monoclinic VTa₃O₁₀ (Pm), biaxial ε_∥ = +1.2%, (001) plane by LDA -> maximum first-shell bond length around tantalum 2.192 Å, strain along the (001) plane normal -1.074 %
orthorhombic TaLa₃O₇ (Cmmm), biaxial ε_∥ = +1%, (001) plane by PBE -> maximum first-shell bond length around tantalum 2.031 Å, strain along the (001) plane normal -0.585 %
monoclinic Ta₃Ge₂Si₄ (C2), -2% [100] uniaxial strain by PBE -> maximum first-shell bond length around tantalum 3.312 Å, mean transverse normal strain 0.364 %
NaTa3O8 (Pmmn), +2.4% uniaxial strain along [010] by PBEsol -> maximum first-shell bond length around tantalum 2.034 Å, mean transverse normal strain -0.713 %